DFT results

formula  space group  method  remark  formation energy [eV/atom]  experiment
Zn<sub>2</sub>MgSe<sub>3</sub>  P3m1, No. 156  DFT-PBEsol  -  -0.8  -
Ba2BiNbO6  Amm2  SevenNet-0+D3(BJ) (machine-learned potential)  -  -2.5  -
rock-salt zinc monoxide  Fm-3m, No. 225  PBE+D3(BJ)  -  -1.4  ZnO (zincite, P63mc): formation enthalpy = -348.28 kJ/mol (298 K)
ordered W<sub>0.5</sub>Mo<sub>0.5</sub>PCl  P-6m2, No. 187  PBE+D3(BJ)  -  0.0  -
PtTa<sub>3</sub>Si<sub>4</sub>  Pm, No. 6  DFT-PBE  doubtful: it includes the strain energy of another functional's geometry  -0.3  -
ReWSe<sub>2</sub>Te<sub>2</sub>  P-6m2, No. 187  DFT-PBEsol  doubtful: it includes the strain energy of another functional's geometry  -0.1  -
MgO (magnesium monoxide)  P4/nmm, No. 129  PBE+D3(BJ)  -  -2.3  MgO (phase not stated): formation enthalpy = -601.7 kJ/mol (298 K, macrocrystalline)
SnInAu<sub>2</sub>Pd  P3m1, No. 156  PET-OMat-S (machine-learned potential)  -  -0.2  -